Calculated properties

Crystal, Symmetry, Case, Functional, Remark, Result
ordered Mg0.25Cd0.25Zn0.5O, "Amm2, No. 38", -, r2SCAN meta-GGA, -, hole effective mass (harmonic mean over directions) 0.675 m0
Cd3Ga2SnO8, "Cm, No. 8", "nitrogen substituting for oxygen (NO) (site 4 of 8), with 6.25% nitrogen", BLYP, -, calculated energy gap between occupied and unoccupied states 0.000 eV
ordered Hf0.125Zr0.875O2, "P1, No. 1", -, DFT-LDA, doubtful: it includes the strain energy of another functional's geometry, E_f -3.86 eV per atom
MoSiAs, "P4/nmm, No. 129", "antimony substituting for silicon (SbSi), 1 in every 8 substituted", r2SCAN meta-GGA, -, substitution energy E_sub 2.38 eV